Computed values

crystal	space group	system	method	remark	solution energy E_sol excluding zero-point energy [eV]	E_sol incl. r2SCAN ZPE [eV]
tantalum metal	Im-3m	B trapped at a vacancy, vacancy creation plus B insertion beside 9 Ta, B2H6 dissociating to supply B and give off H2	PBEsol on rescaled r2SCAN geometries	not checked against measurements	1.97	1.58